amorphous SiO2 with 4.1 OH per nm², tris(acetylacetonato)iridium adsorbed on a full inhibitor layer of (dimethylamino)trimethylsilane (bound by SiMe3(NMe2) + H* → SiC3H9* + C2H7N; 2.8 per nm²), 1.45 nm² cell by ωB97M-V//r2SCAN+rVV10 (remark: not checked against measurements; crowded by its periodic images; one patch of a glass that a learned potential made; the slab has a lower form) -> adsorption energy of the intact molecule, negative when bound -1.01 eV
Hf0.5Zr0.5O2 (polar orthorhombic Pca2₁) doped with Lu on 6.25% of the cation sublattice and charge-balanced by vacancies on 1.56% of O sites, (111) layer biaxially strained by +2%, one Hf15Zr15Lu2O63 quasirandom cell, no configurational averaging by r2SCAN+rVV10 -> V/N_cation 34.50 Å^3, average anion off-centring along the polar direction, relative to the fluorite sites 0.250 angstrom, average in-plane stress (positive = tensile, negative = compressive) 6.4 GPa
TiCl4 adsorbed on the bare (10-10) facet of Ru, undissociated, 1.09 molecules/nm² by rev-vdW-DF2 -> d_min(Ti_ads-Ru_surf) 2.54 angstrom
SiH(NMe2)3 adsorbed on Si(100)-(2×1), with one H on each dimer atom, coverage 0.85 per nm², intact by r2SCAN+rVV10 -> minimum nonbonded H(ads)···H(surf) distance 2.20 angstrom
aqueous equilibrium [CrO3F]⁻ + HF ⇌ [CrO2F2(OH)]⁻ by ωB97M-V/SMD//B3LYP-D4 with 12 explicit outer waters (remark: not checked against measurements, and ωB97M-V/SMD's mean absolute error on binding constants is 1.8 log units) -> logarithmic equilibrium constant log K at 25 °C -12.1, standard Gibbs free energy of reaction at 25 °C 69.2 kJ/mol
gaseous P(tBu)Cl2, name: (tert-butyl)dichlorophosphine by B2GP-PLYP-D3(BJ)//ωB97X-D3(BJ) (remark: not checked against measurements) -> adiabatic IE 8.58 eV, adiabatic electron affinity 0.78 eV, negative-ion vertical detachment energy 2.68 eV
the gas-phase reaction TiF4(PMe3) → TiF4 + PMe3 by a collision-limit estimate on PBE0-D3(BJ) (remark: not checked against measurements) -> log10 of an upper bound on the high-pressure rate constant in s⁻¹ at 200 °C 10.1, log10 of an upper bound on the high-pressure rate constant in s⁻¹ at 300 °C 11.5, log10 of an upper bound on the high-pressure rate constant in s⁻¹ at 400 °C 12.4
amorphous mixed oxide of indium, gallium and zinc in the atomic proportions 3:1:2, In atom (neighbours O at 2.09, 2.09, 2.15, 2.19 and 2.26 Å; nearest metal Zn at 2.96 Å; 4.9 Å from the defect) at an O vacancy (charge +1; the missing O was bonded to 2 In, 1 Ga and 1 Zn; nearest metals Ga at 1.8 Å, In at 2.2 Å, In at 2.6 Å, Zn at 2.7 Å and Ga at 3.7 Å) by LAK on r2SCAN geometries (remark: not checked against measurements; a learned potential made the glass; it may ionize in a larger cell; the isotropic part lacks core polarization; this form is never the stable one in HSE06) -> ¹¹⁵In Fermi contact hyperfine coupling 43.2 MHz, smallest-magnitude principal value of the ¹¹⁵In hyperfine tensor 42.4 MHz, ¹¹⁵In HFCC (intermediate-magnitude principal component) 42.5 MHz, principal hyperfine parameter Aii of ¹¹⁵In (largest in magnitude) 44.8 MHz